DFT results

gaseous Rh(OAc)2, name: bis(acetato)rhodium by ωB97M-V//ωB97X-D3(BJ) (remark: a ground state's spin is unsure) -> ΔE_relax (cation, neutral geometry → cation geometry) -0.33 eV
gaseous n-C3F7, name: heptafluoropropyl radical by ωB97M-V//ωB97X-D3(BJ) -> ΔE_relax (cation, neutral geometry → cation geometry) -1.24 eV, change in anion energy upon geometry optimization from the neutral structure -0.97 eV
gaseous TaF5(NHMe2), name: (dimethylamine)pentafluorotantalum by ωB97M-V//ωB97X-D3(BJ) -> cation ΔE_relax (neutral geometry → loosely bound fragments) -2.41 eV
gaseous SnCl3(OMe), name: trichloro(methoxo)tin by ωB97M-V//ωB97X-D3(BJ) -> ΔE_relax (cation, neutral geometry → cation geometry) -0.83 eV, change in anion energy upon geometry optimization from the neutral structure -1.32 eV
gaseous pyridazine by ωB97M-V//ωB97X-D3(BJ) -> ΔE_relax (cation, neutral geometry → cation geometry) -0.60 eV
gaseous CoH, name: cobalt monohydride by ωB97M-V//ωB97X-D3(BJ) -> ΔE_relax (cation, neutral geometry → cation geometry) 0.00 eV
gaseous B(CH2Ph)Cl2, name: (benzyl)dichloroborane by ωB97M-V//ωB97X-D3(BJ) -> ΔE_relax (cation, neutral geometry → cation geometry) -0.23 eV
gaseous O2, name: oxygen by ωB97M-V//ωB97X-D3(BJ) -> ΔE_relax (cation, neutral geometry → cation geometry) -0.47 eV
gaseous BEt2, name: diethylboron by ωB97M-V//ωB97X-D3(BJ) -> ΔE_relax (cation, neutral geometry → cation geometry) -1.24 eV, change in anion energy upon geometry optimization from the neutral structure -0.17 eV
gaseous Mo(CO)3, name: tricarbonylmolybdenum by ωB97M-V//ωB97X-D3(BJ) -> ΔE_relax (cation, neutral geometry → cation geometry) -0.34 eV, change in anion energy upon geometry optimization from the neutral structure -0.03 eV
gaseous Mo(CO)4(CNMe), name: tetracarbonyl(methyl isocyanide)molybdenum by ωB97M-V//ωB97X-D3(BJ) -> ΔE_relax (cation, neutral geometry → cation geometry) -0.28 eV, change in anion energy upon geometry optimization from the neutral structure -0.19 eV
gaseous GaCl2(PH3), name: dichloro(phosphine)gallium by ωB97M-V//ωB97X-D3(BJ) -> ΔE_relax (cation, neutral geometry → cation geometry) -1.31 eV, anion ΔE_relax (neutral geometry → loosely bound fragments) -1.10 eV